Calculated properties

PBEsol (partly with r2SCAN force constants) + T-matrix and Boltzmann transport run on 4H-SiC (space group P63mc), S on C's site, 4H polytype, hexagonal (h) C site, neutral, 1e20 defects/cm³ (remark: the same calculation in r2SCAN missed its lab check; from a small supercell, whose images affect the defect strongly) finished: κL (⊥ c, 300 K) = 224 W/(m·K), lattice thermal conductivity along the c axis at 300 K = 206 W/(m·K)